Computed values

crystal  system  functional  remark  energy of adsorption, negative when adsorption is favorable [eV]
W(CO)₆/m-ZrO₂(-111) (clean surface)  associative (non-dissociative) adsorption at 0.75 nm⁻²  ωB97M-V//r2SCAN+rVV10  not checked against measurements  -1.39
CoCp2 adsorbed on amorphous SiO2 with 4.1 OH per nm²  coverage 0.69 per nm², intact  ωB97M-V//r2SCAN+rVV10  the same calculation in r2SCAN+rVV10 missed its lab check; one small patch, and a learned potential made the glass; the surface is metastable, as it has a lower form  -0.92